Calculated properties

* orthorhombic SiSe2 in Ibam: diffusion Monte Carlo on cohesion (with LDA's fixed nodes) DMC cohesive energy 3.80 eV per atom [expt.: SiSe2 (phase not stated): cohesive energy = 3.61 eV per atom (heats of formation)]
* BaMg₂P₂ in #164: diffusion Monte Carlo on cohesion (with LDA's fixed nodes) DMC cohesive energy 3.47 eV per atom
* orthorhombic As₂O₅: diffusion Monte Carlo on cohesion (with LDA's fixed nodes) DMC cohesive energy 4.11 eV per atom [expt.: cohesive energy = 4.0329 eV per atom (0 K)]
* BaAl(BO₃)F₂ in #190: diffusion Monte Carlo on cohesion (with LDA's fixed nodes) DMC cohesive energy 6.15 eV per atom
* BN in #194: diffusion Monte Carlo on cohesion (with LDA's fixed nodes) DMC cohesive energy 6.85 eV per atom [expt.: cohesive energy = 6.6 eV per atom (hexagonal)]
* ordered MgTe₀.₂₅Se₀.₇₅ in #160: diffusion Monte Carlo on cohesion (with LDA's fixed nodes) DMC cohesive energy 3.46 eV per atom
* PH₄Br in #129: diffusion Monte Carlo on cohesion (with LDA's fixed nodes) DMC cohesive energy 2.60 eV per atom
* SrAl₂As₂O₇ in #148: diffusion Monte Carlo on cohesion (with LDA's fixed nodes) DMC cohesive energy 5.41 eV per atom
* NH₃ in #198: diffusion Monte Carlo on cohesion (with LDA's fixed nodes) DMC cohesive energy 3.32 eV per atom
* RbCO₂F in #62: diffusion Monte Carlo on cohesion (with LDA's fixed nodes) DMC cohesive energy 4.91 eV per atom
* CaCN₂ in #166: diffusion Monte Carlo on cohesion (with LDA's fixed nodes) DMC cohesive energy 5.77 eV per atom
* AlSI in #14: diffusion Monte Carlo on cohesion (with LDA's fixed nodes) DMC cohesive energy 3.67 eV per atom
* AsSCl in #14: diffusion Monte Carlo on cohesion (with LDA's fixed nodes) DMC cohesive energy 2.85 eV per atom
* BeAl₂SiN₄ in #31: diffusion Monte Carlo on cohesion (with LDA's fixed nodes) DMC cohesive energy 5.82 eV per atom
* orthorhombic BaSi₂: diffusion Monte Carlo on cohesion (with LDA's fixed nodes) DMC cohesive energy 4.07 eV per atom
* Ba(BrO₃)₂ in #15: diffusion Monte Carlo on cohesion (with LDA's fixed nodes) DMC cohesive energy 3.01 eV per atom
* Ba₂MgB₆O₁₂ in #148: diffusion Monte Carlo on cohesion (with LDA's fixed nodes) DMC cohesive energy 6.45 eV per atom
* Li2SiSe3 in Cmc21: diffusion Monte Carlo on cohesion (with LDA's fixed nodes) DMC cohesive energy 3.65 eV per atom
* 1T-ZrS₂ in #164: diffusion Monte Carlo on cohesion (with LDA's fixed nodes) DMC cohesive energy 5.75 eV per atom [expt.: cohesive energy = 5.98 eV per atom (heats of formation)]
* Sr₂TeF₂ in #139: diffusion Monte Carlo on cohesion (with LDA's fixed nodes) DMC cohesive energy 4.86 eV per atom
* RbSrBO₃ in #198: diffusion Monte Carlo on cohesion (with LDA's fixed nodes) DMC cohesive energy 5.516 eV per atom
* Sr3AlSb3 in Cmce: diffusion Monte Carlo on cohesion (with LDA's fixed nodes) DMC cohesive energy 3.374 eV per atom
* AlF3 in Pm-3m: diffusion Monte Carlo on cohesion (with LDA's fixed nodes) DMC cohesive energy 5.47 eV per atom [expt.: AlF3 (R-3c): cohesive energy = 5.35 eV per atom (heats of formation)]
* CdGaPS in #160: diffusion Monte Carlo on cohesion (with LDA's fixed nodes) DMC cohesive energy 3.14 eV per atom
* SbAsTeSe₂ in #160: diffusion Monte Carlo on cohesion (with LDA's fixed nodes) DMC cohesive energy 2.659 eV per atom
* LiCN in Pnma: diffusion Monte Carlo on cohesion (with LDA's fixed nodes) DMC cohesive energy 5.04 eV per atom
* SiSeS in #14: diffusion Monte Carlo on cohesion (with LDA's fixed nodes) DMC cohesive energy 4.03 eV per atom
* CsAsCl4 in P21: diffusion Monte Carlo on cohesion (with LDA's fixed nodes) DMC cohesive energy 2.80 eV per atom
* Cs₂LiScCl₆ in #166: diffusion Monte Carlo on cohesion (with LDA's fixed nodes) DMC cohesive energy 3.92 eV per atom
* ScHBr₂ in #194: diffusion Monte Carlo on cohesion (with LDA's fixed nodes) DMC cohesive energy 3.79 eV per atom
* Sr3Al2As4 in C2/c: diffusion Monte Carlo on cohesion (with LDA's fixed nodes) DMC cohesive energy 3.788 eV per atom
* anticotunnite Li₂O: diffusion Monte Carlo on cohesion (with LDA's fixed nodes) DMC cohesive energy 3.93 eV per atom [expt.: Li2O (Fm-3m): cohesive energy = 3.99 eV per atom (atomization enthalpy at 298 K, from measured heats, thermochemical cycle)]